We ran PBEsol on HSE06 geometries on Au incorporated on the Hf sublattice (Au_Hf) in HfZrO₄ (space group Pc, #7) (polar orthorhombic phase, Hf and Zr in alternate (001) planes, charge 0, spin 1/2, about C1 symmetry) and found that its total spin-up minus spin-down population of the Au atoms is 0.33 electrons, its total spin-up minus spin-down population of the Hf atoms is 0.00 electrons, its total spin-up minus spin-down population of the O atoms is 0.66 electrons and its total spin-up minus spin-down population of the Zr atoms is 0.01 electrons.